* Ba₃Te₂O₇ [C2/c, #15]: r²SCAN density 5.98 g/cm³, energy above competing phases 95 meV/atom, cohesive energy 4.71 eV/atom
* Ca3HfSnO7 [Cc]: r²SCAN density 5.56 g/cm³, energy above competing phases 29 meV/atom, cohesive energy 6.07 eV/atom
* PbBiCuO₂Te [P4/nmm, #129]: r²SCAN+rVV10 density 9.14 g/cm³, energy above competing phases 27 meV/atom, cohesive energy 3.85 eV/atom
* Mo₃SClF₂₃ [I4mm, #107]: optB86b-vdW density 2.58 g/cm³, energy above competing phases 36 meV/atom
* Ni₄Zn₂AlGe [P4/mmm, #123]: r²SCAN density 8.24 g/cm³, energy above competing phases 21 meV/atom, cohesive energy 3.95 eV/atom, states at Fermi level 0.48 per eV per atom
* CdZn₂Be₂S₅ [P2₁, #4]: r²SCAN+rVV10 density 3.87 g/cm³, energy above competing phases 25 meV/atom, cohesive energy 3.80 eV/atom
* V₂CuGa₄ [P4/mbm, #127]: r²SCAN density 6.95 g/cm³, energy above competing phases 19 meV/atom, cohesive energy 3.76 eV/atom, states at Fermi level 0.30 per eV per atom
* In₃OTe [Pm3̄m, #221]: r²SCAN+rVV10 density 6.85 g/cm³, energy above competing phases 457 meV/atom, cohesive energy 3.01 eV/atom, states at Fermi level 0.58 per eV per atom
* Pt₃Cd₇ [I4/mmm, #139]: r²SCAN density 10.26 g/cm³, energy above competing phases 27 meV/atom, cohesive energy 2.77 eV/atom, states at Fermi level 0.19 per eV per atom
* Cs₆Ga₁₇Ge₄As₁₃ [F4̄3m, #216]: r²SCAN+rVV10 density 5.54 g/cm³, cohesive energy 3.17 eV/atom, states at Fermi level 0.095 per eV per atom
* Cu₃Sc₂AlO₆ [P6₃22, #182]: r²SCAN density 4.76 g/cm³, energy above competing phases 39 meV/atom, cohesive energy 5.82 eV/atom
* K₃NbTeS₃ [P1, #1]: r²SCAN+rVV10 density 2.88 g/cm³, energy above competing phases 40 meV/atom, cohesive energy 3.97 eV/atom
* cubic perovskite RbPaO₃: r²SCAN density 7.19 g/cm³, energy above competing phases -161 meV/atom, cohesive energy 6.49 eV/atom
* Ag₄Hg₄V₃O₁₂(AsO₄) [P2, #3]: r²SCAN density 7.05 g/cm³, energy above competing phases 2 meV/atom, cohesive energy 4.01 eV/atom
* IrAl₃ [P6₃/mmc, #194]: r²SCAN density 7.42 g/cm³, energy above competing phases -15 meV/atom, cohesive energy 5.22 eV/atom, states at Fermi level 0.22 per eV per atom
* Ni₂Se₃ [Pbcn, #60]: r²SCAN+rVV10 density 7.06 g/cm³, energy above competing phases 63 meV/atom, cohesive energy 3.89 eV/atom, states at Fermi level 0.49 per eV per atom